Relaxed structures from a DFT study of interstitial C in InAlP2 (P-4m2)

They can include metastable forms and reference structures, such as a clean host or a free molecule. Learned potentials proposed many of the starting structures, and made any amorphous part.

A periodic cell (Al12CIn12P24, charge +1, net moment 1 μB), relaxed in DD-RSH-CAM with forces of up to 0.11 eV/Å left:
49
Lattice="-4.0164 -8.0328 -5.6938 4.0164 -8.0328 5.6938 -8.0328 4.0164 5.6938" pbc="T T T"
Al -6.012 -6.029 -2.862
Al -2.062 -10.098 -2.793
P -1.992 -8.054 -1.555
P -6.073 -4.032 -1.587
P -1.993 -12.122 -1.518
P -6.04 -7.957 -1.505
P -1.974 -4.097 -1.508
In -4.065 -3.946 -0.094
In -3.989 -8.046 -0.003
In -8.039 -4.018 0.016
In -0.091 -4.201 0.202
P -4.303 -5.958 1.436
P 0.097 -10.183 1.524
P -3.975 -10.059 1.53
P -7.995 -1.939 1.462
P 0.029 -14.154 1.56
P -8.148 -6.028 1.558
P -0.046 -2.098 1.629
P -4.044 -2.048 1.591
P 0.07 -6.378 1.747
Al -1.93 -10.165 2.737
Al -5.965 -10.081 2.849
Al -9.996 -2.033 2.816
C -1.248 -6.794 2.873
Al -6.181 -6.033 2.851
Al -2.586 -5.463 2.862
Al -6.067 -2.005 2.862
Al -2.057 -1.877 2.881
P -1.681 -8.132 3.963
P -5.995 -12.097 4.131
P -5.973 -8.055 4.097
P -6.015 -4.032 4.125
P 2.111 -8.155 4.178
P -2.09 -3.753 4.29
P -6.13 -0.069 4.254
In -3.862 -7.976 5.517
In -7.96 -8.165 5.673
In -8.002 -4.189 5.655
In 0.015 -4.076 5.712
In -4.053 0 5.709
In -7.949 3.896 5.738
In 0.141 -8.094 5.756
In -4.111 -3.983 5.808
P -3.963 -6.081 7.213
P -0.014 -6.073 7.267
P -3.981 -1.974 7.3
Al -5.946 -6.13 8.547
Al -2.016 -6.101 8.593
Al -5.904 -2.111 8.655

A periodic cell (Al12CIn12P24, net moment 2 μB), relaxed in DD-RSH-CAM with forces of up to 0.17 eV/Å left:
49
Lattice="-4.0164 -8.0328 -5.6938 4.0164 -8.0328 5.6938 -8.0328 4.0164 5.6938" pbc="T T T"
C -3.941 -6.03 -3.235
Al -5.852 -6.034 -2.629
Al -2.097 -6.027 -2.615
P -2.098 -12.021 -1.675
P -6.008 -8.087 -1.453
P -1.957 -8.092 -1.461
P -1.961 -3.971 -1.455
P -6.027 -3.98 -1.444
In -8.036 -8.049 0.043
In -3.963 -12.094 0.054
In -3.977 -8.072 0.058
In -8.044 -3.988 0.083
In -3.988 -3.982 0.056
In 0.041 -3.997 0.072
P -0.407 -14.075 0.829
P -3.978 -10.078 1.596
P 0.009 -10.136 1.554
P -8.017 -6.029 1.578
P -3.974 -6.024 1.56
P -0.004 -6.043 1.564
P -4.035 -2.001 1.623
P -0.022 -1.948 1.568
P -8.146 -2.003 1.654
Al -6.003 -10.067 2.841
Al -10.052 -5.976 2.819
Al -5.978 -6.005 2.835
Al -1.982 -10.066 2.895
Al -1.994 -6.047 2.89
Al -6.073 -2.012 2.883
Al -2.017 -2.014 2.899
P 1.92 -8.108 4.02
P -5.937 -12.094 4.093
P -5.932 -8.028 4.084
P -1.973 -8.055 4.186
P -6.004 -4.025 4.167
P -1.956 -4.038 4.174
P -6.017 -0.007 4.172
In -8.052 -7.833 5.408
In -3.991 -8.073 5.736
In 0.05 -8.042 5.745
In -3.979 -4.042 5.699
In -7.983 -4.065 5.756
P 0.166 -6.054 7.317
P -3.955 -6.048 7.254
P -4.003 -2.039 7.26
Al -6.001 -6.105 8.493
Al -1.907 -6.072 8.516
Al -6.024 -2.033 8.511
In -4.04 -4.26 11.108

A periodic cell (Al12CIn12P24, charge -1, net moment 1 μB), relaxed in DD-RSH-CAM with forces of up to 0.14 eV/Å left:
49
Lattice="-4.0164 -8.0328 -5.6938 4.0164 -8.0328 5.6938 -8.0328 4.0164 5.6938" pbc="T T T"
In -4.162 -8.019 -5.483
Al -2.019 -10.045 -2.835
Al -6.097 -5.984 -2.821
Al -2.027 -5.99 -2.831
P -2.008 -12.061 -1.572
P -6.051 -8.015 -1.565
P -2.015 -8.016 -1.573
P -6.128 -3.977 -1.532
P -2.041 -3.985 -1.546
In -4.025 -7.994 -0.027
In -4.073 -3.987 -0.022
In -7.995 -3.965 0.199
P -0.003 -10.076 1.502
P -3.985 -10.012 1.479
P -4.04 -5.989 1.526
P -0.015 -6.017 1.532
P -4.048 -1.983 1.54
P -0.066 -13.965 1.645
P -8.033 -6.045 1.595
P -0.049 -2.065 1.62
P -8.021 -1.892 1.628
Al -6.048 -10.237 2.668
Al -2.014 -10.036 2.799
Al -2.029 -6.015 2.82
Al -6.023 -5.98 2.873
Al -2.064 -2.025 2.875
Al -6.028 -1.894 2.887
C -6.043 -12.17 3.114
P -6.055 -8.063 3.956
P 2.076 -8.059 4.085
P -2.012 -8.038 4.093
P -2.04 -4.033 4.149
P -6.049 -3.946 4.107
P -6.045 0.146 4.099
P -6.09 -11.424 4.719
In -4.108 -8.104 5.544
In -7.971 -8.072 5.611
In 0.039 -8.069 5.597
In -8.037 -4.02 5.682
In -4.066 -4.028 5.686
In 0.002 -4.02 5.68
In -8.039 0.014 5.667
In -4.058 0.053 5.66
P -4.093 -6.117 7.097
P 0.033 -6.083 7.138
P -4.085 -1.975 7.158
Al -2.047 -5.974 8.305
Al -6.018 -6.044 8.478
Al -6.024 -2.006 8.511

A periodic cell (Al12CIn12P24, charge -2), relaxed in DD-RSH-CAM with forces of up to 0.14 eV/Å left:
49
Lattice="-4.0164 -8.0328 -5.6938 4.0164 -8.0328 5.6938 -8.0328 4.0164 5.6938" pbc="T T T"
Al -2.029 -10.019 -2.792
Al -6.121 -5.968 -2.787
Al -2.02 -5.939 -2.788
P -2.074 -12.01 -1.457
P -6.01 -7.981 -1.496
P -2.019 -7.975 -1.526
P -6.176 -3.961 -1.469
P -2.024 -3.964 -1.464
In -4.1 -3.956 -0.002
In -0.015 -12.014 0.051
In -7.994 -7.971 0.094
In -3.996 -7.979 0.078
In -0.019 -7.984 0.05
In -0.008 -3.944 0.071
In -8.247 -3.791 0.08
In -4.099 -12.038 0.179
P 0.023 -1.869 1.54
P -4.079 -9.96 1.633
P -0.044 -9.997 1.599
P -0.023 -5.971 1.615
P -8.088 -5.899 1.562
P -4.046 -5.939 1.59
P -4.008 -1.98 1.588
P -0.044 -13.981 1.67
P -7.998 -1.868 1.701
Al 1.995 -10.058 2.84
Al -2.066 -10.017 2.877
Al -2.043 -5.977 2.903
Al 2.001 -5.976 2.908
Al -6.07 -5.912 2.875
Al -5.989 -2.02 2.942
Al -1.984 -1.944 2.87
Al -6.056 -10.06 3.098
P -5.331 -12.408 3.218
P 2.146 -8.05 4.095
P -6.103 -7.906 4.118
P -2.022 -8.012 4.162
P -2.005 -3.96 4.187
P -5.995 -3.989 4.25
P -6.003 -0.089 4.255
C -6.004 -11.375 4.565
In -7.821 -11.851 5.638
In -4.1 -8.061 5.636
In 0.108 -8.123 5.57
In -3.956 -3.98 5.83
P 0.06 -6.198 7.133
P -4.096 -6.109 7.202
P -4.005 -1.957 7.361
Al -2.03 -6.384 8.354

A periodic cell (Al12CIn12P24, charge +4), relaxed in DD-RSH-CAM with forces of up to 0.29 eV/Å left:
49
Lattice="-4.0164 -8.0328 -5.6938 4.0164 -8.0328 5.6938 -8.0328 4.0164 5.6938" pbc="T T T"
P -3.94 -6.447 -3.919
C -3.45 -8.04 -3.228
Al -6.145 -6.053 -2.741
P -2.281 -8.023 -1.874
P -6.024 -4.018 -1.561
P -2.049 -12.172 -1.51
P -6.136 -8.027 -1.471
P -2.07 -3.907 -1.523
In -8.018 -4.016 0.027
In -4.073 -4.004 0.033
In -8.087 -8.045 0.101
In -4.173 -8.017 0.079
P -3.987 -10.044 1.524
P -3.992 -6.003 1.548
P -7.957 -1.988 1.529
P -4.003 -1.997 1.546
P -0.013 -10.149 1.573
P -7.975 -6.014 1.572
P -0.009 -5.941 1.575
P 0.087 -1.596 1.767
Al -5.993 -10.065 2.791
Al -5.98 -6.049 2.842
Al -5.988 -1.977 2.84
Al -9.881 -1.8 2.834
Al -2.042 -10.049 2.863
Al -9.889 -6.226 2.871
Al -2.031 -6.031 2.86
Al -2.115 -1.964 2.947
P 1.878 -8.054 4.047
P -5.916 -12.058 4.077
P -5.902 -8.079 4.097
P -1.975 -8.038 4.102
P -6.034 -4.013 4.092
P -1.983 -4.012 4.101
P -5.946 0.047 4.114
In -7.959 -7.82 5.423
In -8.001 -0.223 5.436
In -3.932 -8.017 5.684
In -0.035 -8.036 5.707
In -3.986 -4.017 5.655
In -0.046 -4.019 5.721
In -7.709 -4.029 5.922
P -3.984 -6.011 7.2
P 0.016 -6.032 7.219
P -3.998 -2.053 7.237
Al -5.963 -6.019 8.475
Al -1.986 -6.011 8.481
Al -5.975 -2.041 8.502
In -4.034 -4.008 11.006

A periodic cell (Al12CIn12P24, charge +2, net moment 2 μB), relaxed in DD-RSH-CAM with forces of up to 0.20 eV/Å left:
49
Lattice="-4.0164 -8.0328 -5.6938 4.0164 -8.0328 5.6938 -8.0328 4.0164 5.6938" pbc="T T T"
Al -6.149 -6.019 -2.761
C -2.814 -5.196 -2.841
P -2.299 -3.961 -1.718
P -6.024 -8.056 -1.569
P -6.02 -3.992 -1.571
P -2.038 -12.135 -1.549
P -1.969 -8.332 -1.495
In -4.027 -12.035 0.021
In -4.034 -8.023 -0.014
In -8.004 -4.126 -0.04
In -11.966 -3.957 0.067
In -4.14 -4.003 0.108
P -4.021 -10.019 1.545
P -7.996 -6.094 1.532
P -3.993 -6.048 1.55
P -0.015 -6.03 1.518
P -7.764 -2.088 1.454
P 0.013 -2.041 1.493
P -0.007 -10.011 1.592
P -3.92 -1.969 1.554
P -0.034 -13.758 1.736
Al -6.021 -10.046 2.836
Al -10.008 -6.205 2.78
Al -5.995 -6.059 2.84
Al -9.512 -2.563 2.831
Al -1.946 -2.033 2.849
Al -2.04 -10.001 2.855
Al -1.996 -6.029 2.851
Al -5.875 -2.052 2.869
P -5.997 -8.052 4.139
P -5.972 -4.056 4.135
P -1.976 -4.029 4.132
P -6.042 -0.029 4.113
P -6.013 -12.033 4.154
P -2.021 -8.018 4.155
P 2.045 -7.968 4.229
In -8.032 -7.883 5.596
In -8.089 -0.056 5.594
In -4.024 -8.028 5.713
In -0.021 -8.004 5.702
In -7.953 -4.04 5.693
In -3.969 -4.049 5.689
In -4.021 -0.065 5.683
P -4.008 -2.052 7.238
P -4.019 -6.037 7.267
P -0.038 -6.01 7.258
Al -6.02 -5.872 8.509
Al -6.009 -2.037 8.514
Al -2.031 -6.026 8.567

A periodic cell (Al12CIn12P24, charge +2), relaxed in DD-RSH-CAM with forces of up to 0.19 eV/Å left:
49
Lattice="-4.0164 -8.0328 -5.6938 4.0164 -8.0328 5.6938 -8.0328 4.0164 5.6938" pbc="T T T"
Al -6.161 -5.955 -2.785
C -2.749 -5.27 -2.832
P -2.273 -4.001 -1.731
P -5.999 -8.019 -1.62
P -6.043 -3.955 -1.59
P -2.036 -12.151 -1.538
P -1.966 -8.379 -1.487
In -4.039 -12.033 0.014
In -4.039 -8.017 -0.022
In -8.017 -4.122 -0.046
In -4.192 -3.989 0.091
In -11.937 -3.951 0.152
P -7.747 -2.084 1.446
P -4.048 -10.011 1.539
P -7.987 -6.093 1.527
P -3.987 -6.036 1.538
P 0.002 -6.024 1.518
P 0.02 -2.095 1.464
P -3.906 -1.972 1.537
P -0.043 -9.988 1.605
P 0.021 -13.783 1.73
Al 1.945 -9.871 2.842
Al -10.012 -6.236 2.763
Al -5.992 -6.06 2.842
Al -1.984 -6.01 2.839
Al -9.462 -2.641 2.831
Al -1.927 -2.029 2.83
Al -6.034 -10.05 2.851
Al -2.074 -9.96 2.851
Al -5.856 -2.057 2.868
P -5.975 -4.059 4.137
P -1.996 -4.016 4.132
P -6.013 -0.04 4.112
P -6.032 -12.039 4.168
P -6.014 -8.054 4.155
P -2.022 -7.988 4.163
P 2.076 -7.967 4.257
In -8.102 -0.096 5.538
In -8.055 -7.838 5.62
In -4.03 -8.006 5.719
In -0.005 -7.994 5.697
In -3.979 -4.053 5.708
In -7.956 -4.031 5.707
In -3.996 -0.058 5.66
P -4.002 -2.038 7.234
P -4.058 -6.044 7.314
P -0.061 -5.998 7.258
Al -6.003 -2.049 8.518
Al -2.047 -6.03 8.583

A periodic cell (Al12CIn12P24), relaxed in DD-RSH-CAM with forces of up to 0.27 eV/Å left:
49
Lattice="-4.0164 -8.0328 -5.6938 4.0164 -8.0328 5.6938 -8.0328 4.0164 5.6938" pbc="T T T"
Al -6.171 -6.063 -3.112
P -3.635 -6.06 -3.021
P -6.06 -8.035 -1.687
P -6.08 -4.09 -1.692
P -2.046 -12.087 -1.622
P -1.876 -8.108 -1.508
P -1.888 -4.057 -1.517
In -4.039 -8.018 -0.138
In -8.031 -4.097 -0.085
In -4.054 -4.122 -0.139
In -0.116 -15.906 -0.003
In -0.111 -12.284 0.001
C -0.614 -14.104 1.282
P -4.057 -10.05 1.437
P -7.741 -2.056 1.407
P -3.933 -2.078 1.416
P -8.007 -6.077 1.5
P -4.052 -6.073 1.489
P 0.003 -6.074 1.505
P 0.056 -1.893 1.545
P -0.012 -10.239 1.556
Al -6.023 -10.075 2.797
Al -2.075 -10.094 2.77
Al 1.995 -10.123 2.832
Al -6.033 -6.093 2.836
Al -2.029 -6.06 2.76
Al -9.984 -6.038 2.818
Al -5.849 -2.052 2.805
Al -1.986 -2.031 2.772
Al -9.421 -2.068 2.978
P -2.051 -8.07 4.034
P -2.033 -4.049 4.042
P 1.95 -8.082 4.079
P -6.009 -4.065 4.104
P -6.026 -0.041 4.108
P -6.1 -12.036 4.156
P -6.09 -8.116 4.16
In -0.074 -8.064 5.623
In -4.021 -8.04 5.626
In -3.999 -4.046 5.648
In -0.053 -4.049 5.615
In -3.992 -0.049 5.63
In -7.935 -4.163 5.766
In -7.946 0.047 5.77
P -4.075 -6.055 7.201
P -0.218 -6.048 7.162
P -4.023 -2.043 7.205
Al -6.042 -2.054 8.498
Al -2.123 -6.039 8.55

A periodic cell (Al12CIn12P24), relaxed in HSE06:
49
Lattice="-4.0164 -8.0328 -5.6938 4.0164 -8.0328 5.6938 -8.0328 4.0164 5.6938" pbc="T T T"
Al -6.164 -6.063 -3.117
P -3.631 -6.062 -3.037
P -6.065 -8.031 -1.678
P -6.083 -4.095 -1.687
P -2.058 -12.097 -1.612
P -1.875 -8.114 -1.503
P -1.895 -4.051 -1.512
In -4.038 -8.026 -0.136
In -8.029 -4.098 -0.081
In -4.058 -4.116 -0.133
In -0.115 -15.913 -0.004
In -0.11 -12.276 -0.005
C -0.61 -14.1 1.27
P -4.054 -10.052 1.444
P -7.757 -2.056 1.405
P -3.935 -2.074 1.43
P -0.011 -10.221 1.54
P -8.013 -6.071 1.505
P -4.046 -6.076 1.482
P -0.002 -6.07 1.506
P 0.059 -1.913 1.527
Al -6.028 -10.079 2.793
Al -2.068 -10.098 2.772
Al 1.988 -10.117 2.832
Al -6.029 -6.092 2.83
Al -2.03 -6.06 2.766
Al -9.992 -6.046 2.822
Al -5.864 -2.053 2.805
Al -1.978 -2.024 2.772
Al -9.422 -2.069 2.99
P -2.053 -8.073 4.039
P -2.037 -4.043 4.044
P 1.944 -8.076 4.089
P -5.997 -4.068 4.107
P -6.013 -0.036 4.106
P -6.094 -12.038 4.16
P -6.08 -8.117 4.158
In -0.079 -8.069 5.628
In -4.02 -8.04 5.631
In -0.063 -4.045 5.619
In -3.993 -0.039 5.637
In -3.996 -4.054 5.655
In -7.931 -4.147 5.758
In -7.942 0.033 5.756
P -4.076 -6.059 7.205
P -0.207 -6.049 7.152
P -4.025 -2.043 7.194
Al -2.113 -6.036 8.541
Al -6.042 -2.056 8.491

A periodic cell (Al12CIn12P24, charge +1, net moment 1 μB), relaxed in HSE06 with forces of up to 0.11 eV/Å left:
49
Lattice="-4.0164 -8.0328 -5.6938 4.0164 -8.0328 5.6938 -8.0328 4.0164 5.6938" pbc="T T T"
P -4.101 -6.329 -3.969
C -2.786 -6.8 -2.85
Al -2.043 -10.175 -2.84
Al -6.178 -6.107 -2.777
P -2.353 -8.095 -1.697
P -6.065 -4.052 -1.569
P -1.978 -12.122 -1.455
P -6.132 -8.101 -1.512
P -2 -3.728 -1.506
In -0.16 -7.986 -0.18
In -4.062 -4.067 -0.032
In -8.072 -4.023 0.011
In -0.069 -0.137 -0.05
In 0.067 -12.184 0.149
In -4.181 -8.098 0.081
P -7.753 -1.91 1.404
P -0.081 -10.006 1.454
P -0.04 -6.056 1.481
P -4.061 -6.046 1.543
P -3.944 -2.045 1.497
P -4.069 -10.1 1.583
P -8.074 -6.012 1.575
P -0.011 -2.063 1.578
Al -2.039 -10.067 2.825
Al -2.025 -6.023 2.796
Al 1.968 -6.006 2.83
Al -5.88 -1.978 2.837
Al -9.495 -1.442 2.804
Al -6.075 -10.064 2.865
Al -6.068 -6.03 2.864
Al -2.012 -2.054 2.856
P -1.982 -8.028 4.062
P 1.948 -7.973 4.127
P -2.039 -4.05 4.136
P -6.071 -3.991 4.106
P -6.052 0.013 4.134
P -6.066 -12.064 4.166
P -6.048 -8.061 4.166
In -3.962 -7.921 5.583
In -0.041 -8.057 5.686
In -4.057 -3.979 5.676
In -0.045 -4.045 5.693
In -8.014 0.008 5.71
In -4.096 0.002 5.737
P -0.073 -6.052 7.23
P -4.055 -5.987 7.214
P -4.058 -2.004 7.254
Al -6.087 -5.863 8.448
Al -2.059 -6.019 8.532

A periodic cell (Al12CIn12P24, charge +1, net moment 1 μB), relaxed in DD-RSH-CAM:
49
Lattice="-4.0164 -8.0328 -5.6938 4.0164 -8.0328 5.6938 -8.0328 4.0164 5.6938" pbc="T T T"
P -3.948 -6.374 -3.948
C -5.268 -6.79 -2.823
P -5.7 -8.126 -1.73
P -1.984 -12.132 -1.503
P -1.897 -8.155 -1.519
P -1.999 -4.088 -1.512
P -6.103 -3.757 -1.399
In -7.878 -7.981 -0.169
In -4.005 -4.081 0.027
In -3.871 -8.091 0.055
In -8.13 -3.98 0.111
In -0.078 -12.233 0.194
P -7.98 -6.072 1.521
P 0.098 -2.162 1.525
P -3.97 -2.022 1.527
P -4.041 -10.065 1.592
P -0.049 -10.131 1.628
P -4.028 -6.084 1.578
P 0.024 -6.116 1.561
P -8.004 -1.978 1.61
Al -1.928 -2.127 2.736
Al -1.996 -6.029 2.837
Al -5.965 -2.045 2.839
Al -2.588 -13.492 2.863
Al 1.951 -10.1 2.901
Al -6.066 -10.044 2.857
Al -2.056 -9.916 2.883
Al -9.963 -6.132 2.856
Al -6.032 -6.095 2.898
Al -9.926 -2.108 2.965
P -6.025 -12.07 4.124
P 2.027 -8.056 4.14
P -5.999 -4.056 4.126
P -2.049 -4.027 4.101
P -5.967 -0.023 4.093
P -6.108 -8.103 4.243
P -2.035 -7.962 4.184
In -0.054 -3.94 5.608
In -4.05 -8.029 5.72
In 0.021 -8.046 5.686
In -7.946 -4.135 5.74
In -4.02 -4.023 5.703
In -7.957 -0.136 5.668
In -8.004 3.837 5.66
P -0.281 -5.962 7.126
P -3.984 -1.955 7.16
P -4.133 -6.019 7.26
Al -2.16 -6.036 8.539
Al -5.986 -2.034 8.512
